At the DFT-r2SCAN level, Ac3Si2O7Cl3 (space group P21, monoclinic) shows an E_above_hull of 0.0 meV/atom, an atomisation energy per atom of 6.28 eV/atom, a D_calc of 6.04 g/cm^3 and a formation enthalpy with spin-orbit coupling of -3.368 eV/atom.
At the DFT-r2SCAN level, Mg2LaGe2 (space group P4/mmm, tetragonal) shows a product of resistivity and electron mean free path along the least favourable axis of 36.0 ×10⁻¹⁶ Ω m².